Calculated properties

| Compound | Symmetry | System | Method | Theoretical band gap [eV] |
|---|---|---|---|---|
| Cs2CrClBr5 | I4mm, No. 107 | (001) in-plane biaxial strain of +2.4% | LAK | 0.00 |